In the lab, CrSb (P63/mmc) shows an ordered moment of 2.7 μB (B8_1 (NiAs type), for Cr, given as 2S, below Neel point, neutron diffraction). At the r2SCAN level, NiAs-type CrSb (space group P6₃/mmc, #194) shows a density of states within about 0.4 eV of the Fermi energy of 0.413 states/eV per atom, a spin polarization near EF of 63.47 % and a maximum local spin moment of 3.329 μB.
According to LDA, a neutral N vacancy defect in MoN (space group P6₃/mmc, #194) (simulation box of 32 atoms) has a density of states within about 0.4 eV of the Fermi energy of 0.419 states/eV per atom.
At the r2SCAN level, substitutional P on the C site (next to 2 Hf and 4 Ta) in HfTa₃C₄ (space group Pm3̄m, #221) (1 in every 16 substituted) shows a density of states within about 0.4 eV of the Fermi energy of 0.300 states/eV per atom.
At the PBE level, a neutral P vacancy in Pt5InP (space group P4/mmm) (28-atom cell) (remark: doubtful) shows a density of states within about 0.4 eV of the Fermi energy of 0.503 states/eV per atom.
According to PBEsol, substitutional Mn on the Fe site in filled skutterudite NaFe₄Sb₁₂ (1 in every 8 substituted) has a density of states within about 0.4 eV of the Fermi energy of 0.693 states/eV per atom, a spin polarization near EF of -51.83 %, a net spin magnetic moment per cell of 6.921 μB and a maximum local spin moment of 2.473 μB.
At the r2SCAN level, a neutral Cd self-interstitial in Ti₂CdPb (space group I4/mmm, #139) (simulation box of 32 atoms) shows a density of states within about 0.4 eV of the Fermi energy of 0.810 states/eV per atom.
At the PBE level, P substituting for Ge in Si2CGe (space group R3m) (25% P) shows a density of states within about 0.4 eV of the Fermi energy of 0.206 states/eV per atom.
At the PBE level, TiNiSi₄ (space group R3̄m, #166) shows a density of states within about 0.4 eV of the Fermi energy of 0.346 states/eV per atom.
According to r2SCAN, substitutional Ga on the In site in CuInSe₂ (space group R3m, #160) (1 in every 7 substituted) has a density of states within about 0.4 eV of the Fermi energy of 0.118 states/eV per atom.
According to TPSS, NbWS₂Se₂ (space group P6̄m2, #187) (remark: doubtful) has a density of states within about 0.4 eV of the Fermi energy of 0.392 states/eV per atom.
According to PBE, neutral interstitial H in NbO (space group Pm3̄m, #221) (simulation box of 24 atoms) has a density of states within about 0.4 eV of the Fermi energy of 0.381 states/eV per atom.
At the rev-vdW-DF2 level, MoTaS₄ (space group P6̄m2, #187) shows a density of states within about 0.4 eV of the Fermi energy of 0.334 states/eV per atom.
According to PBE, Sn₂SiGe₃ (space group P3m1, #156) has a density of states within about 0.4 eV of the Fermi energy of 0.091 states/eV per atom.
According to rev-vdW-DF2, substitutional Sb on the Ta site (site 2 of 3) in TaVN₂ (space group P6̄, #174) (11.1% Sb substitution) has a density of states within about 0.4 eV of the Fermi energy of 0.259 states/eV per atom.
According to PBE, a neutral Sn vacancy defect (site 3 of 4) in CaPbSn₂ (space group P2/m, #10) (simulation box of 24 atoms) has a density of states within about 0.4 eV of the Fermi energy of 0.505 states/eV per atom.
According to r2SCAN, Cu₂FeSnSe₄ (space group I4̄2m, #121) has a density of states within about 0.4 eV of the Fermi energy of 0.216 states/eV per atom and a maximum local spin moment of 3.279 μB.
At the vdW-DF-cx level, Li₃In (space group Fm3̄m, #225) shows a density of states within about 0.4 eV of the Fermi energy of 0.395 states/eV per atom.
According to LDA, substitutional P on the S site in Cd₃SSe₂ (space group P3̄m1, #164) (1 in every 4 substituted) (remark: doubtful: the average over energy may be far from the value at the Fermi level itself, and can even change the other way) has a density of states within about 0.4 eV of the Fermi energy of 0.325 states/eV per atom.
At the LDA level, Si₂GeSn (space group P3m1, #156) shows a density of states within about 0.4 eV of the Fermi energy of 0.073 states/eV per atom.
According to PBEsol, substitutional Se on the S site in shandite-type Ni₃Sn₂S₂ (space group R3̄m, #166) (1 in every 8 substituted) (remark: doubtful) has a density of states within about 0.4 eV of the Fermi energy of 0.491 states/eV per atom.
According to LDA, Ge substituting for Pb in Li6PtPb2 (space group P-62m) (1 in 6) (remark: doubtful) has a density of states within about 0.4 eV of the Fermi energy of 0.253 states/eV per atom.
At the rev-vdW-DF2 level, MoB₂ (space group P6₃/mmc, #194) (remark: doubtful) shows a density of states within about 0.4 eV of the Fermi energy of 0.291 states/eV per atom.
At the AM05 level, a neutral Si-on-Pd antisite in PtPdSi (space group I-4m2) (24-atom cell) shows a density of states within about 0.4 eV of the Fermi energy of 0.430 states/eV per atom.
At the r2SCAN level, a neutral Ge vacancy defect (next to 3 Ge and 1 Si) in Ge₂SiC (space group P3m1, #156) (simulation box of 32 atoms) shows a density of states within about 0.4 eV of the Fermi energy of 0.136 states/eV per atom.
At the LDA level, a neutral Te interstitial in MnTe (space group P-3m1) (36-atom cell) shows a density of states within about 0.4 eV of the Fermi energy of 0.483 states/eV per atom, a spin polarization near EF of -1.67 %, a net spin magnetic moment per cell of 1.054 μB and a maximum local spin moment of 4.179 μB.
According to LDA, substitutional In on the Al site (next to 6 Al and 6 Ti) in TiNbAlC (space group P6̄m2, #187) (+0.5% biaxial strain in the (0001) plane, 1/8 doping) has a density of states within about 0.4 eV of the Fermi energy of 0.348 states/eV per atom.
At the r2SCAN level, Ni₄GeSi₃ (space group Pmm2, #25) shows a density of states within about 0.4 eV of the Fermi energy of 0.293 states/eV per atom.
According to PBE, Lu₂HgCd (space group I4/mmm, #139) has a density of states within about 0.4 eV of the Fermi energy of 0.730 states/eV per atom.
At the SCAN level, Mg2SnPBr3 (space group P4/mmm) shows a density of states within about 0.4 eV of the Fermi energy of 0.095 states/eV per atom.
At the PBE level, BaPbNb₂O₆ (space group P4/mmm, #123) shows a density of states within about 0.4 eV of the Fermi energy of 0.287 states/eV per atom.
At the r2SCAN level, Si₄Sn₃Ge (space group P4̄3m, #215) shows a density of states within about 0.4 eV of the Fermi energy of 0.023 states/eV per atom.
According to MS2, a neutral Al-on-Te antisite in CuAlTe₂ (space group R3̄m, #166) (simulation box of 28 atoms) has a density of states within about 0.4 eV of the Fermi energy of 0.308 states/eV per atom.